We ran ωB97M-V//ωB97X-D3(BJ) on gaseous ReO2F3 (name: trifluorodioxorhenium) and found that its Re 5d share of the extra electron's orbital in the relaxed anion is 58 %, its O 2p share of the extra electron's orbital in the relaxed anion is 21 %, its F 2p share of the extra electron's orbital in the relaxed anion is 17 % and its root-mean-square radius of the extra electron's orbital in the relaxed anion is 1.4 Å.